First-principles data

Task: estimate the r2SCAN+SOC result for electrons in orthorhombic BaSrGe (#62) (remark: The undoped crystal's own electrons and holes change the coefficient by 10 μV/K or more up to 10¹⁸ per cm³ at 300 K, up to 10¹⁹ at 600 K and up to 10¹⁹ at 900 K, and the second set's often at heavier doping and lower temperature too. Those values hang on the gap, and on giving electrons and holes the same relaxation time. r2SCAN usually makes a gap too narrow. HSE06 gives these bands a gap of 0.36 eV).
Answer: maximum power factor per unit relaxation time (PF/τ) for Seebeck magnitudes ≥ 100 μV/K at 600 K 5.9 ×10¹⁰ W/(m K² s) and maximum power factor per unit relaxation time (PF/τ) for Seebeck magnitudes ≥ 100 μV/K at 900 K 12 ×10¹⁰ W/(m K² s)